Calculated properties

r²SCAN with semicore states predicts that an In atom (bonded to 6 O at 2.14 to 2.28 Å) (the higher in coupling of 2 such) in amorphous In-Zn oxide (In:Zn = 2:1) (defect-free, quenched sample 6) (remark: such values missed their lab check, which had only other elements; a learned potential made the glass) has a ¹¹⁵In quadrupole coupling C_Q (eQV_zz/h) of 202 MHz.
LAK on r²SCAN geometries gives an In atom (bonded to 6 O; 3.89 Å from the defect) at an O vacancy with one H 2.8 Å away (charge -1; as H on metal; the missing O was bonded to 3 In and 1 Ga; the metals nearest to the vacant site are Ga at 1.4 Å, In at 2.0 Å, In at 2.5 Å, In at 3.6 Å and Ga at 3.9 Å) in non-crystalline In–Ga–Zn oxide with [In]:[Ga]:[Zn] = 3:1:1 (remark: such values missed their lab check, which had only other elements; a learned potential made the glass; metals trap two of the electrons, and in HSE06 such forms are almost never as stable as charge +1) a ¹¹⁵In quadrupole coupling C_Q (eQV_zz/h) of 161 MHz.
HSE06 on r²SCAN geometries gives an In atom (bonded to 5 O and 1 H; to 5 O without the defect; 2.00 Å from the defect) at an O vacancy with one H 4.1 Å away (charge +1; as H on metal; the missing O was bonded to 4 In; the metals nearest to the vacant site are In at 2.2 Å, In at 2.3 Å, In at 2.5 Å, In at 2.7 Å and Zn at 2.9 Å) in amorphous indium zinc oxide with an atomic In:Zn ratio of 5:1 (remark: such values missed their lab check, which had only other elements; a learned potential made the glass) a ¹¹⁵In quadrupole coupling C_Q (eQV_zz/h) of -64 MHz.
HSE06 on r²SCAN geometries predicts that an In atom (bonded to 6 O; 3.15 Å from the defect) at interstitial H (charge +1; as a hydroxyl; nearest metals Ga at 2.4 Å, In at 2.6 Å, Ga at 2.7 Å, Ga at 2.7 Å and In at 3.2 Å) in non-crystalline In–Ga–Zn oxide with [In]:[Ga]:[Zn] = 3:2:1 (remark: such values missed their lab check, which had only other elements; a learned potential made the glass) has a ¹¹⁵In quadrupole coupling C_Q (eQV_zz/h) of 227 MHz.